Calculated properties

We ran PBEsol on HSE06 geometries on a Ti_{Hf} center in monoclinic HfO2 (charge -1, spin 1/2, about C1 symmetry, nucleus: O with 2 Hf at 2.02 to 2.04 Å and 1 Ti at 2.06 Å, 2.06 Å from the atom with the most spin) and found that its ¹⁷O Fermi contact term is 2.62 MHz, its ¹⁷O dipolar hyperfine coupling T (A∥ = a_iso + 2T) is -1.05 MHz, its nuclear quadrupole coupling constant of ¹⁷O is 0.49 MHz and its spin-up minus spin-down electron count in the atom's Voronoi cell is 0.001 electrons. We ran r2SCAN on HSE06 geometries on Cu on Ti's site in rutile TiO2 in P42/mnm (charge +2, spin 5/2, about C1 symmetry, nucleus: O with 2 Ti at 1.89 to 1.99 Å and 1 Cu at 1.96 Å, 1.96 Å from the atom with the most spin, mean of 2 alike) (remark: a lower, rearranged state exists; in a test radical the isotropic part was over 25% off the all-electron value) and found that its ¹⁷O Fermi contact term is -15.9 MHz and its ¹⁷O dipolar hyperfine coupling T (A∥ = a_iso + 2T) is -4.63 MHz. We ran HSE on Sn on Zn's site next to a vacancy of Zn in wurtzite ZnO in P63mc (charge +2, spin 1, about Cs symmetry, nucleus: O with 4 Zn at 1.95 to 1.99 Å, 3.0 Å from the atom with the most spin, mean of 2 alike) and found that its ¹⁷O Fermi contact term is -2.41 MHz, its ¹⁷O dipolar hyperfine coupling T (A∥ = a_iso + 2T) is -3.27 MHz, its nuclear quadrupole coupling constant of ¹⁷O is -0.60 MHz, its quadrupolar asymmetry parameter ηQ is 0.57, its spin-up minus spin-down electron count in the atom's Voronoi cell is 0.035 electrons and its Ns↑ − Ns↓ in the atom's PAW sphere is 0.001 electrons. We ran DD-PBE0 on HSE06 geometries on a Fe_{i} center in alpha-quartz SiO2 in P3_221 (charge +2, spin 2, about C1 symmetry, nucleus: O with 2 Si at 1.64 to 1.66 Å, 2.46 Å from the atom with the most spin) and found that its ¹⁷O Fermi contact term is -5.12 MHz, its ¹⁷O dipolar hyperfine coupling T (A∥ = a_iso + 2T) is -1.45 MHz, its nuclear quadrupole coupling constant of ¹⁷O is -4.99 MHz and its spin-up minus spin-down electron count in the atom's Voronoi cell is 0.021 electrons. We ran r2SCAN on HSE06 geometries on a La_{Zr} center in ZrHfO4 in Pc (polar orthorhombic phase, Hf and Zr in alternate (001) planes, charge +2, spin 3/2, about C1 symmetry, nucleus: O with 2 Hf at 2.09 to 2.32 Å, 1 Zr at 2.26 Å and 1 O at 2.29 Å, 2.81 Å from the atom with the most spin) (remark: a lower, rearranged state exists; the ground state is unsure; the defect's images may have set the spin's place; in a test radical the isotropic part was over 25% off the all-electron value) and found that its ¹⁷O Fermi contact term is -25.1 MHz and its ¹⁷O dipolar hyperfine coupling T (A∥ = a_iso + 2T) is -27.7 MHz. We ran r2SCAN on HSE06 geometries on a P_{O} center in corundum (Al2O3) (charge 0, spin 1/2, about C2 symmetry, nucleus: O with 4 Al at 1.87 to 1.98 Å, 2.76 Å from the atom with the most spin, mean of 2 alike) (remark: in a test radical the isotropic part was over 25% off the all-electron value) and found that its ¹⁷O Fermi contact term is -47.9 MHz and its ¹⁷O dipolar hyperfine coupling T (A∥ = a_iso + 2T) is -9.43 MHz. When an As_{Zr} center in monoclinic ZrO2 (charge 0, spin 1/2, about C1 symmetry, nucleus: O with 3 Zr at 2.09 to 2.21 Å, 2.51 Å from the atom with the most spin) is calculated with DD-PBE0 on HSE06 geometries (remark: this charge is never the stable one), the ¹⁷O Fermi contact term is -19.2 MHz, the ¹⁷O dipolar hyperfine coupling T (A∥ = a_iso + 2T) is -6.57 MHz, the nuclear quadrupole coupling constant of ¹⁷O is -1.49 MHz and the spin-up minus spin-down electron count in the atom's Voronoi cell is 0.044 electrons. When the Sn_{Ga}-V_{Zn} associate in ZnGaInO4 in P2/m (Ga and Zn ordered in rows, charge 0, spin 1/2, about C1 symmetry, nucleus: O with 1 Zn at 2.01 Å and 3 In at 2.14 to 2.18 Å, 2.72 Å from the atom with the most spin) is calculated with DD-PBE0 on HSE06 geometries (remark: this charge is never the stable one), the ¹⁷O Fermi contact term is -4.25 MHz, the ¹⁷O dipolar hyperfine coupling T (A∥ = a_iso + 2T) is -11.2 MHz and the spin-up minus spin-down electron count in the atom's Voronoi cell is 0.060 electrons. When a Mg_{In} center in bixbyite In2O3 in Ia-3 (charge +1, spin 1, on the In site with 6 O at a mean 2.19 Å, about C1 symmetry, nucleus: O with 1 Mg at 2.06 Å and 2 In at 2.26 to 2.28 Å, 3.08 Å from the atom with the most spin) is calculated with HSE (remark: a lower, rearranged state exists), the ¹⁷O Fermi contact term is -25.2 MHz, the ¹⁷O dipolar hyperfine coupling T (A∥ = a_iso + 2T) is -52.3 MHz, the nuclear quadrupole coupling constant of ¹⁷O is -11.7 MHz, the quadrupolar asymmetry parameter ηQ is 0.15, the spin-up minus spin-down electron count in the atom's Voronoi cell is 0.699 electrons and the Ns↑ − Ns↓ in the atom's PAW sphere is 0.011 electrons. When O on N's site next to a vacancy of N in Si2N2O in Cmc21 (charge -1, spin 1/2, about C1 symmetry, nucleus: O with 2 Si at 1.63 to 1.65 Å, part of the defect, 2.59 Å from the atom with the most spin) is calculated with PBEsol on HSE06 geometries, the ¹⁷O Fermi contact term is -28.0 MHz, the ¹⁷O dipolar hyperfine coupling T (A∥ = a_iso + 2T) is -1.69 MHz, the nuclear quadrupole coupling constant of ¹⁷O is -4.80 MHz and the spin-up minus spin-down electron count in the atom's Voronoi cell is 0.025 electrons. We ran DD-PBE0 on HSE06 geometries on a Cu_{Ga} center in monoclinic Ga2O3 (charge -1, spin 1/2, on the Ga site with 6 O at a mean 2.00 Å, about C1 symmetry, nucleus: O with 3 Ga at 1.85 to 2.07 Å and 1 Cu at 1.99 Å, 1.99 Å from the atom with the most spin) and found that its ¹⁷O Fermi contact term is -42.2 MHz, its ¹⁷O dipolar hyperfine coupling T (A∥ = a_iso + 2T) is -11.3 MHz, its nuclear quadrupole coupling constant of ¹⁷O is -2.59 MHz and its spin-up minus spin-down electron count in the atom's Voronoi cell is 0.061 electrons. We ran DD-PBE0 on HSE06 geometries on the V_{Mg}-V_{Mg} associate in B1 MgO (charge -2, spin 1, about D2h symmetry, nucleus: O with 5 Mg at 2.01 to 2.06 Å, 3.16 Å from the atom with the most spin, mean of 4 alike) and found that its ¹⁷O Fermi contact term is -1.75 MHz, its ¹⁷O dipolar hyperfine coupling T (A∥ = a_iso + 2T) is -1.49 MHz, its nuclear quadrupole coupling constant of ¹⁷O is 1.04 MHz and its spin-up minus spin-down electron count in the atom's Voronoi cell is 0.018 electrons.